When the reaction O-H* + HfCl4 → O-HfCl3* + HCl at a full inhibitor layer of 1,2,4-triazole (bound by triazole + OH* → C2H2N3* + H2O; 3.4 per nm²), less one molecule per cell, on a-SiO2 slab with 4.1 surface OH per nm² (slab cell with a surface area of 1.45 nm²) is calculated with optB88-vdW//r2SCAN+rVV10 (remark: not checked against measurements; one patch of a glass that a learned potential made; the slab has a lower form), the apparent barrier (transition state vs. separated reactants) is -0.92 eV, the ΔE‡ (from the adsorbed state) is 0.73 eV, the increase in TS energy caused by the inhibitor, relative to the uninhibited surface, each at its best site is -0.23 eV, the energy of the adsorbed products relative to the separated reactants is -1.57 eV and the overall energy change of reaction from isolated reactants to isolated products is -1.05 eV.

We ran r2SCAN with a full core hole on an O atom (neighbours Ga at 1.91 Å (which has 4 O), Zn at 2.02 Å (4 O), In at 2.04 Å (5 O), In at 2.41 Å (6 O)) in amorphous InGaZnO4 (defect-free, quenched sample 3, 1 eV broadening, energy scale calibrated to ZnO's measured peak) (remark: not checked against measurements; a learned potential made the glass) and found that its O K-edge XANES peak height (absolute cross section, peak 1 of 3) is 0.92 Mb, its O K-edge XAS peak cross-section (peak 2 of 3) is 0.84 Mb and its absolute height of the 3rd of 3 oxygen K-edge absorption peaks is 0.87 Mb.